Calculated properties

According to LDA, the (110) surface plane of Nb2Ti2CN3 (space group P4/mmm, tetragonal) (10.8 Å thick film) (remark: doubtful: it includes the strain energy of another functional's geometry) has a surface energy σ of 1.79 J m-2.
According to r²SCAN, the (11-20) surface plane of In5Te2SeS2 (space group R-3m, rhombohedral) (4.1 Å thick film) has a surface energy σ of 0.15 J m-2.
According to HSE06, the (100) surface plane of Ni6RhW (space group I4/mmm, tetragonal) (7.3 Å thick film) (remark: doubtful: it includes the strain energy of another functional's geometry) has a surface energy σ of 2.16 J m-2.
At the r²SCAN+rVV10 level, the (10-10) surface of RuIr (space group P-3m1) (9.4 Å film) (remark: doubtful: it includes the strain energy of another functional's geometry) shows a surface energy σ of 3.39 J m-2.
According to HSE06, the (110) surface plane of Co2Zr3Mg (space group P4/mmm, tetragonal) (8.6 Å thick film) (remark: doubtful: it includes the strain energy of another functional's geometry) has a surface energy σ of 1.62 J m-2.
According to HSE06, the (11-20) surface of RbGaPH (space group P3m1) (3.9 Å film) has a surface energy σ of 0.35 J m-2.
According to PBEsol, the (010) surface plane of PdPtSi2 (space group P2_1/m, monoclinic) (5.3 Å thick film) has a surface energy σ of 1.65 J m-2.
At the r²SCAN level, the (10-10) surface plane of RhLiRb2Br6 (space group P-3m1, trigonal) (18.9 Å thick film) shows a surface energy σ of 0.12 J m-2.